Q: What does HSE06 at r²SCAN's lattice give for a carbon substitutional on oxygen paired with a carbon substitutional on oxygen ($\mathrm{C_{O}}$–$\mathrm{C_{O}}$) in polar orthorhombic HfO$_{2}$ [Pca2$_{1}$] (net charge +2, oxygen site of coordination number 4, defect symmetry C1)?
A: The bond length C-C (at the defect) is 1.249 Å.